Computed values

Within DFT-r2SCAN, F in an interstitial position neighboring O in an interstitial position in germanium (at the measured lattice, charge -1, Cs symmetry, atom: the defect's O, with 2 Ge as neighbours) (remark: the cell may be too small) is found to have a largest eigenvalue of the on-site force-constant matrix (all other atoms held fixed) of 35.8 eV/Å², an on-site IFC (intermediate axis, other atoms fixed) of 10.2 eV/Å² and an on-site IFC (softest axis, other atoms fixed) of 0.87 eV/Å².
Within optB88-vdW//rev-vdW-DF2, cyclo[C(CC)CHCHCHCH]* → cyclo[C(CC)CCHCHCH]* + H* on Al/Ru-terminated RuAl(110) (remark: the same calculation in rev-vdW-DF2 missed its lab check) is found to have an activation energy from the adsorbed reactant of 0.63 eV.
Substitutional C on the B site neighboring substitutional Si on the B site in hexagonal boron nitride (at the measured lattice, charge 0, C1 symmetry, atom: the defect's C, with 3 N as neighbours) was studied in DFT-PBEsol, where its Einstein wavenumber ν̃_E in the stiffest direction with the remaining atoms held fixed equals 1262 1/cm.
Within DFT-r2SCAN, substitutional Co on the La site in A-type lanthanum oxide (spin magnetic moments of 6 and 5 μB in charge states +2 and +1, respectively) (remark: the same atoms are lower as another defect; the spin is unsure; one charge would lose its carrier to a band; from an extrapolated curve; such values missed their lab check) is found to have a lattice relaxation energy in charge state +2, starting from the relaxed structure of charge state +1 of 0.70 eV and a Huang–Rhys factor in charge state +2, starting from the geometry of charge state +1 of 28.
An O atom (bonded to 2 In and 1 Ga; 3.19 Å from the defect) at interstitial H (charge -1; as a hydroxyl; nearest metals Ga at 2.6 Å, Ga at 2.6 Å, Ga at 2.7 Å, Ga at 2.8 Å and Ga at 3.0 Å) in amorphous In-Ga oxide (In:Ga = 1:5) was studied in HSE06 on r²SCAN geometries (remark: such values missed their lab check; a learned potential made the glass; metals trap two of the electrons, and in HSE06 such forms are almost never as stable as charge +1; includes a lasting rearrangement of the glass), where its C_Q(¹⁷O) equals 5.99 MHz.
A C atom (in a molecule with no bond to the surface; bonded to 2 H, N and C; one of 2 alike) of intact adsorbed SiMe3(NEt2) on α-cristobalite SiO2 (101) with silanol number α_OH = 4.9 nm⁻² (single silanols) (0.61 nm⁻² coverage) was studied in PBEsol ΔSCF on r²SCAN+rVV10 geometries (remark: not checked against measurements), where its core-level C 1s binding-energy shift (relative to C bonded to 2 H, N and C in gaseous SiMe3(NEt2)) equals -0.09 eV.
gaseous LaCl3(PMe3) (name: trichloro(trimethylphosphine)lanthanum) was studied in binary-encounter-Bethe (BEB) theory on Hartree-Fock orbitals with an ωB97M-V threshold (remark: not checked against measurements), where its rate coefficient for ionization by electron impact (Maxwell–Boltzmann distribution, k_BT_e = 2 eV) equals 5.7e-16 m³/s, its rate coefficient for ionization by electron impact (Maxwell–Boltzmann distribution, k_BT_e = 3 eV) equals 5.1e-15 m³/s, its rate coefficient for ionization by electron impact (Maxwell–Boltzmann distribution, k_BT_e = 5 eV) equals 3.5e-14 m³/s and its rate coefficient for ionization by electron impact (Maxwell–Boltzmann distribution, k_BT_e = 10 eV) equals 1.8e-13 m³/s.
An O atom (neighbours Zn at 2.04 Å (which has 4 O), Zn at 2.08 Å (4 O), In at 2.19 Å (4 O), In at 2.20 Å (6 O); 2.49 Å from the defect) at an O vacancy (charge +2; the missing O was bonded to 4 In; nearest metals In at 2.4 Å, In at 2.4 Å, In at 2.5 Å, In at 2.7 Å and Zn at 3.0 Å) in amorphous In-Zn-O with In:Zn = 1:2 (broadened by 1 eV, energy scale aligned to the experimental peak of ZnO) was studied in LAK with a full core hole on r²SCAN geometries (remark: such values missed their lab check; a learned potential made the glass; the structure isn't a minimum in HSE06), where its oxygen K-edge photoabsorption onset (defined by σ reaching 0.25 Mb) equals 531.46 eV, its O K-edge XAS centroid (528–548 eV) equals 537.98 eV, its 1st peak energy in O K-XANES (of 2 peaks) equals 533.8 eV and its O K-edge absorption peak energy (2nd of 2 peaks) equals 538.8 eV.
Within HSE06 ΔSCF on r²SCAN+rVV10 geometries, a surface Hf atom (bonded to 6 O; 0.9 Å below the adsorbate-free surface's top heavy atom) beside reacted AlMe2(OiPr) (split into C4H10AlO (on Hf and O) and CH3 (on Hf)) on clean m-HfO2(001) (0.95 nm⁻² coverage) (remark: its lab check passed, but had no case like this; the surface is metastable, as it has a lower form; other products may be lower; less sure for a transition metal in a compound) is found to have a Hf 4f7/2 binding energy shift relative to the substrate peak of 0.11 eV.
An N atom (bonded to 3 Si at 1.69 to 1.79 Å; 4.5 Å from the defect's centre; 0.7 Å into the amorphous Si2N2O from the interface) at an N vacancy (charge -1; 3.2 Å into the amorphous Si2N2O from the interface) in a stack of Si2N2O on Si(001) was studied in r²SCAN ΔSCF on HSE06 geometries (remark: atoms' shifts narrowly missed their lab check; one small model of the interface), where its N 1s core-level shift relative to the same atom in the defect-free structure equals -0.31 eV.
Within r²SCAN on HSE06 geometries, C on O's site next to Ti on Hf's site in HfZrO4 (Pc) (polar orthorhombic phase, Hf and Zr in alternate (001) planes, charge +1, spin 1/2, on the O site with 2 Hf and 1 Zr at a mean 2.11 Å, about C1 symmetry, nucleus: Ti with 6 O at 1.96 to 2.33 Å and 1 C at 2.02 Å, part of the defect, 2.02 Å from the atom with the most spin) (remark: not checked against measurements; this charge is never the stable one) is found to have a C_Q(⁴⁷Ti) of -52.7 MHz.
RhClI2 + HI → RhI3 + HCl (gas-phase protonolysis) was studied in PW6B95-D3(BJ)//ωB97X-D3(BJ) (remark: the same calculation in ωB97M-V missed its lab check on transition metals' reaction enthalpies; a ground state's spin is unsure), where its 298 K reaction enthalpy equals -56.0 kJ/mol.
Within r²SCAN+rVV10, a substrate-free HfO2 film 6 cation layers thick, cut parallel to the (001) plane of the monoclinic P21/c crystal (bare 2×1 supercell of 53 Å² with 1 Ti substituting for Hf, dopants in cation layer 2 from the surface) (remark: not checked against measurements) is found to have a mean change on doping in the bond vectors of cation layer 1, counted from the face near the dopants of 0.10 Å, a mean change on doping in the bond vectors of cation layer 2, counted from the face near the dopants of 0.13 Å, a mean change on doping in the bond vectors of cation layer 3, counted from the face near the dopants of 0.03 Å, a mean change on doping in the bond vectors of cation layer 4, counted from the face near the dopants of 0.01 Å, a mean change on doping in the bond vectors of cation layer 5, counted from the face near the dopants of 0.00 Å and a mean change on doping in the bond vectors of cation layer 6, counted from the face near the dopants of 0.00 Å.
Substitutional vanadium on the Si site in cubic cobalt disilicide (Fm-3m) (chemical potentials bounded by the elemental phases or spontaneous vacancy formation, competing compounds not considered) was studied in optB86b-vdW on r²SCAN geometries (remark: not checked against measurements), where its dissolution energy of V from bulk V (Co-rich) equals -0.60 eV and its dissolution energy of V from bulk V (Si-rich) equals 0.07 eV.
Within DFT-r2SCAN, substitutional Zn on the Ti site in anatase titanium dioxide (I4_1/amd) (spin magnetic moments of 1 and 0 μB in charge states -1 and -2, respectively) (remark: one charge is never the lowest (negative U); the host also self-traps holes; such energies were too low in their lab check) is found to have a Franck-Condon photoionization energy for hole release from charge -1 of 1.56 eV.
Within DFT-r2SCAN, one impact of a neutral 25 eV Ar atom on β-Si3N4(0001) with 6.0 NH2 and 6.0 NH per nm² after 6.0 NH2 per nm² were exchanged for Cl (vertical incidence, aimed 0.1 Å from the highest Si, line passing 1.00 Å from an Cl at z = +1.7 Å and 0.10 Å from an Si at z = −0.1 Å (z up from the top), slab 0 K, at the projectile's peak force) (remark: not checked against measurements; one trajectory, not a mean) is found to have a relative potential energy (reference: substrate at rest, projectile far from the surface) of 9.21 eV.